GeSi5 (I-4m2, no. 119) / r2SCAN (remark: doubtful: two programs disagree under PBEsol) / lattice thermal conductivity along the c axis at 300 K: 57.39 W/(m K)
Zn2SnSiBiAs3 (P1, no. 1) / SevenNet-l3i5 (machine-learned potential) / bulk modulus: 48 GPa
Ta2Pb (I4/mmm, no. 139) / PBEsol / lowest optical phonon at the zone centre (negative if imaginary): 119.5 cm⁻¹
Cd3Mg2STe4 (Imm2, no. 44) / HSE06 / mean electron mass: 0.16 electron masses
Ta2Rh3Au (Pm, no. 6) / r2SCAN+D3(BJ)-ATM / calculated band gap: 0.0 eV
Ta3In3Al2 (P-62m) / SevenNet-l3i5 (machine-learned potential) (remark: without LO-TO splitting) / top optical phonon: 269 cm⁻¹
LaYTa2O8 (C2, no. 5) / HSE06 (remark: without LO-TO splitting) / top optical phonon: 823 cm⁻¹
Al3NP2 (Imm2, no. 44) / vdW-DF2 / volume: 17 Å³ per atom
MgCu2Zn (Fm-3m, no. 225) / PET-OMAD-S (machine-learned potential) / energy of formation: -0.1 eV per atom
Rb2CaMgF6 (Fm-3m, no. 225), under 3 GPa pressure / r2SCAN / volume: 15 Å³ per atom
Rb2I2BrCl (P-1), 2 + 2 superlattice / r2SCAN / static permittivity: 8
LaSb2O4Cl (P4/mmm) / SCAN+rVV10 / volume: 16 Å³ per atom